Calculated properties

LAK on r2SCAN geometries gives GaN:Cd (P6₃mc) with [Cd] = 9.2×10²⁰ cm⁻³ (2.08% of Ga sites) (periodic charge-neutral doping, pristine r2SCAN lattice constants, SOC not included) (remark: not checked against measurements) a Cd-projected weight of the conduction-band edge of 1.2 % and an energy of the minority-spin conduction band edge relative to the majority-spin edge of 0.011 eV.